Computed values

A (100)-oriented surface of GaMnNi2 (space group I4/mmm) (7.5 Å film) was studied in PBE, where its electron work function equals 4.2 eV.